DFT results

compound & space group & functional & ΔE$_f$ [eV per atom] & lab value \\
\hline
Ca2FeNbO6 & C2/c & r²SCAN & -2.84 & - \\
ThMn2Si2 & I4/mmm & r²SCAN & -0.64 & - \\
Ca$_4$TiO$_5$ & #12 & r²SCAN+U & -3.12 & - \\
Sr$_2$Ga$_3$Si$_4$ & #8 & r²SCAN & -0.32 & - \\
TeO$_3$ & #2 & r²SCAN & -0.69 & TeO3 (R-3c): formation enthalpy = -348 kJ/mol (298 K) \\
ordered Mg$_2$Ge$_{0.25}$Si$_{0.75}$O$_4$ & #6 & r²SCAN & -2.94 & - \\
MnSi$_2$Bi & #2 & r²SCAN+rVV10 & -0.09 & - \\
Zn2Ga3Ge5 & P2/c & r²SCAN & 0.05 & - \\